First-principles data

C16H20FeN14S2 (space group P-1) by r2SCAN+rVV10 => hull distance 214 meV atom⁻¹, cohesive energy 4.71 eV per atom, theoretical density 1.70 g cm⁻³
Fe6CoRh (space group Cmmm) by r2SCAN => L* 79, a* value -1, CIE 1976 b* coordinate 1, C* 1
CrCoNi2 (space group I-4m2) by r2SCAN => wavelength of the reflectance dip 480 nm, reflectivity at the dip 62 %
Rb2Pm2HfTe6 (space group C2/m) by HSE06 (remark: 4f levels left out) => calculated band gap 1.50 eV
Ca2Ag3ZnAl4 (space group P-4m2) by r2SCAN => G-modulus 24.9 GPa, E-modulus 66.7 GPa, Poisson's ratio 0.34, theoretical density 4.71 g cm⁻³, bulk modulus 68.2 GPa, universal anisotropy index A^U 0.20
Tl4N2Br5 (space group C2/m) by r2SCAN+rVV10 => Drude plasma frequency 1.25 eV, root-mean-square Fermi velocity 2.42 ×10⁵ m/s, bulk resistivity × electron mean free path 79.5 ×10⁻¹⁶ Ω m², lowest Drude plasma frequency 0.44 eV, highest plasma frequency ω_p in any direction 1.56 eV, best-axis ρλ 53.8 ×10⁻¹⁶ Ω m²
MgTi2Sn (space group P4/mmm) by r2SCAN => electron occupation of the 3d subshell per titanium atom 3.0, DOS-weighted average of E − E_F over occupied Ti 3d states -1.38 eV, electron occupation of the 5s subshell per tin atom 1.5, DOS-weighted average of E − E_F over occupied Sn 5s states -8.22 eV, electron occupation of the 5p subshell per tin atom 3.6, DOS-weighted average of E − E_F over occupied Sn 5p states -3.12 eV
AgPdBr5 (space group C2/c) by HSE06 => calculated minimum direct band gap 0.37 eV